Simulation summary

[PBE] Os4GeSi3 (R3), +1.5% biaxial strain in the (11-20) plane (remark: doubtful): mean electron mass = 1.73 electron masses
[PET-OMAD-S (machine-learned potential)] Ba2Hf2P3Cl3 (#187): shear modulus (Hill average) = 5.02 GPa, Young's modulus (Hill average) = 14.32 GPa, elastic constant C11 = 40.37 GPa, elastic constant C12 = 33.04 GPa, elastic constant C13 = 18.89 GPa, elastic constant C33 = 69.66 GPa
[LDA] LiRh (P-6m2), -2% biaxial strain in the (0001) plane (remark: doubtful): density of states within about 0.2 eV of the Fermi level = 0.661 states/eV per atom
[PBE] Lu5Co2In4 (#55): energy of formation = -0.43 eV per atom
[PBE] Ca2Zn2S3Se (#156): mean electron mass = 0.22 electron masses
[PBE] molybdenum mononitride (#194), -1.6% biaxial strain parallel to (0001): strain normal to the (0001) plane = 0.902 %
[PBEsol] CdZnTe2 (#156), -1.5% biaxial strain parallel to (0001): volume = 30.1 Å³ per atom
[PBEsol] Cd2HgF6 (#164), +3% biaxial strain parallel to (0001): energy relative to the unstrained cell = 5.727 meV/atom, mean in-plane stress, positive in tension = 2.336 GPa